Simulation summary

Ca1 Co2 Ge2(105) surface in I4/mmm / DFT (r2SCAN) / E_vac − EF: 3.6 eV
B2 RuGa(210) surface in Pm-3m / DFT (r2SCAN) / E_vac − EF: 4.4 eV
Ga4 Ir2 Mn1(01-18) surface in R-3m / DFT (r2SCAN) / E_vac − EF: 4.7 eV
N2 Pr1 Ti1(102) surface in Pmmn / DFT (r2SCAN) / E_vac − EF: 3.6 eV
Gd1 Pd1 Zn1(210) surface in Pnma / DFT (r2SCAN) / E_vac − EF: 3.6 eV
Bi1 Pd2 Te3(0001) surface in P-3m1 / r2SCAN+rVV10 / E_vac − EF: 4.5 eV
Ti3RhC2 in P63/mmc, (10-10) surface / DFT-LDA / E_vac − EF: 4.5 eV
Ti3Pd2 in P4/mmm, (110) surface / DFT (r2SCAN) / E_vac − EF: 4.0 eV